With HISS, we obtain for a Ga dangling bond (backed by three N) with added F near the interface of Si3N4 on the polar faces of GaN (0.6 Å into the GaN from interface 1, the Ga face, (0001), of GaN against Si3N4) (remark: one site in one model; a metastable level in HSE06; a lower structure may be missing; the passivant also bonds to other atoms; involves a charge at which the stack's own anions bond to each other; the carrier is trapped on other atoms nearby; the same calculation in HSE06 missed its lab check) an Et − Ev (+2/+1), GaN of 1.00 eV.
Calculations on an H interstitial defect near the SiO2–GaN(1-100) interface (within amorphous SiO2, 3.5 Å off interface 2, attached to 1 O in charge state q = +1, to 1 Si in charge state q = -1) with HISS (remark: one site in one model; a metastable level in HSE06; the same calculation in HSE06 missed its lab check) yield an Et − Ev (0/-1), GaN of 1.85 eV.
Calculations on a Ga vacancy with added H near the interface of Al2O3 on GaN(0001) (3.4 Å into the GaN from interface 1, the Ga face, (0001), of GaN against Al2O3) with TASK (remark: one site in one model; a metastable level in HSE06; the defect moves or rebonds away from this site; includes a wider rearrangement of the stack; the same calculation in HSE06 missed its lab check) yield an Et − Ev (+3/+2), GaN of 1.25 eV and an Et − Ev (+2/+1), GaN of 1.80 eV.
With HISS, we obtain for missing N atom near the interface of a HfO2 film on GaN(0001) (interface 1: Ga-polar GaN(0001) against HfO2, site 1.5 Å into GaN with 4 Ga neighbours) (remark: one site in one model; a metastable level in HSE06; the same calculation in HSE06 missed its lab check) an Et − Ev (0/-1), GaN of 3.17 eV.